{"compound": "Si0.5Ge0.5(100)-(2×1):H surface (initially one H per dimer atom) with HF added at a coverage of 3.3 nm⁻²", "system": "recoil ejection of SiHF from the surface, kick along the outward normal to the group SiHF as a whole, which has 2 Si-Ge bonds to the surface and whose Si lies 3.13 Å below the highest atom, 1.22 nm² cell at 0 K, one trajectory after a recoil of 5.479 eV", "method": "r2SCAN molecular dynamics", "normal kinetic energy of SiHF at 11.8 fs [eV]": 4.59, "normal kinetic energy of SiHF at 23.8 fs [eV]": 3.13, "normal kinetic energy of SiHF at 40.3 fs [eV]": 1.61, "normal kinetic energy of SiHF at 65.8 fs [eV]": 0.57, "normal kinetic energy of SiHF at 106.3 fs [eV]": 0.32, "normal kinetic energy of SiHF at 154.28 fs [eV]": 0.21}